First-principles data

SnRbTe2F in P2_1/m, no. 11 (in the unit cell of RbSnSe2F) was studied in SCAN+rVV10, where its DOS within ~0.2 eV of EF equals 0.181 states/eV per atom.

Within r²SCAN, CrGa2O4 in P-3m1 is found to have a DOS within ~0.2 eV of EF of 0.319 states/eV per atom, a spin polarization near EF of 76.58 % and a largest single-site spin moment (m_max) of 3.326 Bohr magnetons.

Within HSE06, ScIrSi in P-62m is found to have a DOS within ~0.2 eV of EF of 0.235 states/eV per atom.

Within vdW-DF3-opt1, InAgAu4 in C2/m, no. 12 (+1.6% uniaxial strain parallel to [001]) is found to have a DOS within ~0.2 eV of EF of 0.325 states/eV per atom.